{"compound": "cubic perovskite AlO₃Y", "method": "evGW0 from r²SCAN", "least direct gap by evGW0 [eV]": 6.16}
{"compound": "Al₃N₄Y", "space_group": "Cm", "method": "evGW0 from r²SCAN", "least direct gap by evGW0 [eV]": 4.84}
{"compound": "CF₄", "space_group": "C2/c", "method": "evGW0 from r²SCAN", "least direct gap by evGW0 [eV]": 16.33}